First-principles data

Task: estimate the DFT-HSE06 result for LiTiRhPb [F-43m].
Answer: mass density 9.590 g/cm^3, ⟨d_NN⟩ 2.738 Å, lattice parameter a 6.323 Å and average nearest-neighbor distance at the 8-coordinate Ti site 2.738 Å

Q: What does r²SCAN+D3(BJ) give for CuInCl4 [C2/m]?
A: The mass density is 3.910 g/cm^3, the ⟨d_NN⟩ is 2.512 Å, the lattice parameter a is 11.77 Å, the b-axis length is 3.703 Å, the unit-cell parameter c is 6.336 Å and the cell angle beta (conventional cell) is 100.2 degrees.

Task: estimate the DFT-r2SCAN result for Al6NPAs4 [Pm].
Answer: mass density 3.522 g/cm^3, ⟨d_NN⟩ 2.254 Å, lattice parameter a 5.336 Å, b-axis length 3.834 Å, unit-cell parameter c 11.67 Å and cell angle beta (conventional cell) 90.02 degrees

Q: What does rev-vdW-DF2 give for ScIn3Se4Te2 [Cm]?
A: The mass density is 5.428 g/cm^3, the ⟨d_NN⟩ is 2.692 Å, the lattice parameter a is 19.73 Å, the b-axis length is 4.141 Å, the unit-cell parameter c is 7.232 Å and the cell angle beta (conventional cell) is 96.03 degrees.